According to r2SCAN+rVV10, Ag2ScAlTe4 in I-4 has a mean on-site interatomic force constant (IFC) for Ag of 49 N/m, a mean on-site interatomic force constant (IFC) for Sc of 130 N/m, a mean on-site interatomic force constant (IFC) for Al of 131 N/m and a mean on-site interatomic force constant (IFC) for Te of 109 N/m.
According to r²SCAN, Ti2Ge3Si in C2221 has a mean on-site interatomic force constant (IFC) for Ti of 180 N/m, a mean on-site interatomic force constant (IFC) for Ge of 128 N/m and a mean on-site interatomic force constant (IFC) for Si of 117 N/m.
At the r2SCAN+rVV10 level, TeSe5 in C2 shows a mean on-site interatomic force constant (IFC) for Te of 91 N/m and a mean on-site interatomic force constant (IFC) for Se of 98 N/m.
According to r²SCAN, Rb3P6N11 in P4132 has a mean on-site interatomic force constant (IFC) for Rb of 38 N/m, a mean on-site interatomic force constant (IFC) for P of 786 N/m and a mean on-site interatomic force constant (IFC) for N of 452 N/m.
At the r2SCAN+rVV10 level, HfZrS4 in C2/m shows a mean on-site interatomic force constant (IFC) for Hf of 184 N/m, a mean on-site interatomic force constant (IFC) for Zr of 175 N/m and a mean on-site interatomic force constant (IFC) for S of 133 N/m.
According to r²SCAN, orthorhombic MnFeP has a mean on-site interatomic force constant (IFC) for Mn of 122 N/m, a mean on-site interatomic force constant (IFC) for Fe of 251 N/m and a mean on-site interatomic force constant (IFC) for P of 242 N/m.
According to r2SCAN+rVV10, GaSb has a mean on-site interatomic force constant (IFC) for Ga of 130 N/m and a mean on-site interatomic force constant (IFC) for Sb of 155 N/m.
According to r²SCAN, δ′-SrSiO3 has a mean on-site interatomic force constant (IFC) for Sr of 119 N/m, a mean on-site interatomic force constant (IFC) for Si of 747 N/m and a mean on-site interatomic force constant (IFC) for O of 302 N/m.
According to r2SCAN+rVV10, Ba3Ag2S4 in C2/m has a mean on-site interatomic force constant (IFC) for Ag of 42 N/m, a mean on-site interatomic force constant (IFC) for Ba of 76 N/m and a mean on-site interatomic force constant (IFC) for S of 76 N/m.
According to r2SCAN+rVV10, cubic Na3Sb in Fm-3m has a mean on-site interatomic force constant (IFC) for Na of 29 N/m and a mean on-site interatomic force constant (IFC) for Sb of 53 N/m.
According to r²SCAN, SnB4S7 in Pmn21 has a mean on-site interatomic force constant (IFC) for Sn of 68 N/m, a mean on-site interatomic force constant (IFC) for B of 240 N/m and a mean on-site interatomic force constant (IFC) for S of 220 N/m.
At the r²SCAN level, LiPdGaF6 in P-31c shows a mean on-site interatomic force constant (IFC) for Li of 60 N/m, a mean on-site interatomic force constant (IFC) for Pd of 207 N/m, a mean on-site interatomic force constant (IFC) for Ga of 368 N/m and a mean on-site interatomic force constant (IFC) for F of 130 N/m.
According to r²SCAN, CaPdPt2O6 in Cmmm has a mean on-site interatomic force constant (IFC) for Ca of 144 N/m, a mean on-site interatomic force constant (IFC) for Pd of 355 N/m, a mean on-site interatomic force constant (IFC) for Pt of 623 N/m and a mean on-site interatomic force constant (IFC) for O of 262 N/m.
According to r²SCAN, β-Na2S2 has a mean on-site interatomic force constant (IFC) for Na of 39 N/m and a mean on-site interatomic force constant (IFC) for S of 100 N/m.
According to r²SCAN, Pd2Si in Pnma has a mean on-site interatomic force constant (IFC) for Pd of 143 N/m and a mean on-site interatomic force constant (IFC) for Si of 155 N/m.
According to r2SCAN+rVV10, rock-salt PbSe in Fm-3m has a mean on-site interatomic force constant (IFC) for Pb of 47 N/m and a mean on-site interatomic force constant (IFC) for Se of 57 N/m.
At the r2SCAN+rVV10 level, IrTe6Br3 in R-3c shows a mean on-site interatomic force constant (IFC) for Ir of 258 N/m, a mean on-site interatomic force constant (IFC) for Te of 125 N/m and a mean on-site interatomic force constant (IFC) for Br of 39 N/m.
At the r2SCAN+U+rVV10 level, Rb2WBr6 in C2/m shows a mean on-site interatomic force constant (IFC) for Rb of 16 N/m, a mean on-site interatomic force constant (IFC) for W of 249 N/m and a mean on-site interatomic force constant (IFC) for Br of 68 N/m.
At the r²SCAN level, La4O4SeS2 in Amm2 shows a mean on-site interatomic force constant (IFC) for La of 187 N/m, a mean on-site interatomic force constant (IFC) for O of 130 N/m, a mean on-site interatomic force constant (IFC) for Se of 70 N/m and a mean on-site interatomic force constant (IFC) for S of 104 N/m.
At the r²SCAN level, BaVO2(PO4) in P21/c shows a mean on-site interatomic force constant (IFC) for Ba of 90 N/m, a mean on-site interatomic force constant (IFC) for V of 622 N/m, a mean on-site interatomic force constant (IFC) for P of 949 N/m and a mean on-site interatomic force constant (IFC) for O of 307 N/m.
According to r2SCAN+U, In2AlCrO6 in R3 has a mean on-site interatomic force constant (IFC) for In of 276 N/m, a mean on-site interatomic force constant (IFC) for Al of 269 N/m, a mean on-site interatomic force constant (IFC) for Cr of 361 N/m and a mean on-site interatomic force constant (IFC) for O of 226 N/m.
At the r2SCAN+rVV10 level, Sr2Mg2Sb3 in C2/m shows a mean on-site interatomic force constant (IFC) for Sr of 58 N/m, a mean on-site interatomic force constant (IFC) for Mg of 71 N/m and a mean on-site interatomic force constant (IFC) for Sb of 90 N/m.
At the r²SCAN level, Sr2YMnS5 in Cmc21 shows a mean on-site interatomic force constant (IFC) for Sr of 66 N/m, a mean on-site interatomic force constant (IFC) for Y of 134 N/m, a mean on-site interatomic force constant (IFC) for Mn of 163 N/m and a mean on-site interatomic force constant (IFC) for S of 92 N/m.
At the r²SCAN level, Ba2SrO3 in Fddd shows a mean on-site interatomic force constant (IFC) for Ba of 92 N/m, a mean on-site interatomic force constant (IFC) for Sr of 100 N/m and a mean on-site interatomic force constant (IFC) for O of 64 N/m.